Simulation summary

Calculations on an O atom (bonded to 1 Ga and 2 Zn at 1.81 to 1.95 Å) in a-InGaZnO4 at a low density of 5.24 g/cm³ (melt-quench model no. 5, without defects) with LAK on r2SCAN geometries (remark: such values missed their lab check; a learned potential made the glass; the sign means little, as η is near 1) yield a quadrupole coupling C_Q of ¹⁷O of 3.85 MHz.